A Ga atom (neighbours O at 1.80, 1.82, 1.90 and 1.92 Å; nearest metal In at 3.00 Å) in a-InGaZnO (In:Ga:Zn = 2:3:1) (defect-free, melt-quenched sample 3) was studied in r²SCAN (remark: not checked against measurements; a learned potential made the glass), where its Ga 1s XPS binding energy shift (initial-state approximation) referenced to the mean of all Ga sites in the defect-free film equals -0.01 eV.

Within r²SCAN, a Ga atom (neighbours O at 1.82, 1.88, 1.88, 1.99 and 2.18 Å; nearest metal Ga at 2.79 Å) in amorphous Ga2O3 (defect-free, melt-quenched sample 7) (remark: not checked against measurements; a learned potential made the glass) is found to have a Ga 1s XPS binding energy shift (initial-state approximation) referenced to the mean of all Ga sites in the defect-free film of -0.23 eV.